{"formula": "Al2AsSb", "sg": "P-4m2", "case": "Pd-for-Al substitution (PdAl), ordered alloy", "xc": "r²SCAN+rVV10", "remark": "this charge state isn't settled", "shortest Pd–As separation, defect charge -1 [Å]": 2.50, "Δr(Pd) from the lattice site, q = -1 [Å]": 0.09}
{"formula": "short-circuited Al(111)/wurtzite AlN(0001)/Al(111) capacitor", "case": "8 cation planes thick, fcc Al strained to fit the film, abrupt single-domain model, polarized from bottom to top, with one N vacancy in the layer of cation plane 2 from the bottom, one per 58 Å², neutral cell", "xc": "r²SCAN+rVV10", "remark": "not checked against measurements; an electrode reconstructed", "vacancy creation energy referred to N2 at 0 K, with no correction [eV]": 5.68, "number of electrons accepted from the defect by the atoms of the bottom electrode itself, from Bader charge analysis": 0.46, "ΔN_e (Bader, defect to top electrode's own atoms)": -0.02}
{"formula": "zinc blende GeSi", "sg": "F-43m", "case": "Y-for-Si substitution (YSi), an ordered alloy, charge 0, spin 1/2, about Cs symmetry, nucleus: Ge with 4 Si at 2.39 to 2.42 Å, 3.19 Å from the atom with the most spin, mean of 2 alike", "xc": "HSE06 hybrid DFT", "remark": "sensitive to the k-mesh; rough, as it's sensitive to the k-mesh; the isotropic part lacks core polarization", "a_iso(⁷³Ge) [MHz]": -10.9, "b(⁷³Ge) (hyperfine tensor with A∥ = a + 2b) [MHz]": -0.98}
{"formula": "carbon (C)", "sg": "Fd-3m", "case": "S on a lattice site (SC), charge +1, spin 1/2, about C3v symmetry, nucleus: S with 4 C at 1.69 to 1.82 Å, part of the defect and with the most spin", "xc": "r²SCAN on HSE06 geometries", "³³S nuclear quadrupole coupling constant [MHz]": 17.7, "∫(ρ↑ − ρ↓) dV over the atom's Voronoi cell [electrons]": 0.363}